TPSS predicts that the (010) surface of BiOsSe (space group P2_1/c) (12.8 Å film) has an ionization potential of 4.46 eV.